crystal  space group  case  method  remark  result
Pt5CoSi3  I-4m2  -  rev-vdW-DF2  -  density of states within about 0.2 eV of the Fermi level 0.225 states/eV per atom
SnNiLuLi  F-43m  -  DFT-PBEsol  -  hole mass (harmonic mean over directions) 0.284 m_e; shear modulus (Hill average) 67.32 GPa; Young's modulus (Hill average) 163.5 GPa; elastic constant C11 167.2 GPa; elastic constant C12 59.62 GPa
GaIn3Se3S  R3m  -  PBE0  -  theoretical smallest direct gap 1.831 eV
ZnFeMnW  F-43m  with the lattice vectors of WMnFeAl  DFT (LDA)  -  theoretical band gap 0.00 eV
V2NbAs  Cmcm  -  DFT (r2SCAN)  -  volume 15.0 Å³/atom
Ga3Al3Mn2  C222  -  hybrid DFT (HSE06)  -  net moment 0.75 μB/atom
KCsGe2As2  P3m1  -  DFT (LDA)  -  volume 27.3 Å³/atom
Pt5W  P4/mmm  8 GPa  DFT (r2SCAN)  -  volume 15.0 Å³/atom
PtCdF6  P-31c  -  r2SCAN+rVV10  doubtful  hole mass (harmonic mean over directions) 6.137 m_e
FeHf2N  P6_3/mmc  -  DFT (r2SCAN)  -  density of states within about 0.2 eV of the Fermi level 0.371 states/eV per atom; spin polarisation near the Fermi level 25.05 %; largest spin moment on one atom 2.067 μB
Al2Ag3Sr  P6/mmm  under uniaxial strain of +1.5% in the [0001] direction  AM05  -  theoretical band gap 0.00 eV
Mn2CoN  P-6m2  on the lattice of Mn2IrN  hybrid DFT (HSE06)  -  theoretical band gap 0.00 eV
Pt7Co  I4/mmm  -  DFT (LDA)  -  density of states within about 0.2 eV of the Fermi level 1.450 states/eV per atom; spin polarisation near the Fermi level -24.57 %; largest spin moment on one atom 1.926 μB
Mo2ZrO8  P-3m1  6 GPa  r2SCAN+rVV10  doubtful  mean electron mass 0.87 m_e
Pb4Zn4S7Se  P3m1  -  DFT (r2SCAN)  -  density 5.447 g/cm³; mean distance to the nearest neighbour 2.509 Å; lattice constant a 3.935 Å; lattice constant c 31.68 Å; mean distance from the Zn site to its 4 nearest neighbours 2.385 Å
TiZrSe3Te  Cm  biaxial ε∥ = -1%, (100) plane  TM  -  density of states within about 0.2 eV of the Fermi level 0.222 states/eV per atom
Al4Co5  I4/mmm  biaxial ε∥ = -3%, (001) plane  DFT-PBEsol  -  net moment 0.33 μB/atom
ZrMnCu2S4  Fmm2  -  AM05  -  hole mass (harmonic mean over directions) 1.001 m_e; largest spin moment on one atom 4.024 μB
Cu3Ir  C2/m  biaxial ε∥ = +2%, (001) plane  DFT (r2SCAN)  -  density of states within about 0.2 eV of the Fermi level 0.635 states/eV per atom; mean Fermi velocity 3.944 10⁵ m/s; energy relative to the unstrained cell 5.129 meV/atom; mean in-plane stress, positive in tension 3.128 GPa
Tl2SrBaI6  R3  under uniaxial strain of +1.5% in the [0001] direction  hybrid DFT (HSE06)  -  theoretical band gap 4.25 eV
Ta3Pd  Cmmm  at 8 GPa  hybrid DFT (HSE06)  -  volume 16.5 Å³/atom
Ag2PdO2  Immm  -1% biaxial strain in the (010) plane  hybrid DFT (HSE06)  -  theoretical band gap 1.15 eV
MgCaGe  P-62m  -  DFT-PBEsol  without LO-TO splitting  top optical phonon 286 cm-1
MoFeMn2O6  R3  -  DFT-PBEsol  doubtful: the run may have ended in a false, metastable or unconverged electronic or spin state  energy of formation -1.60 eV/atom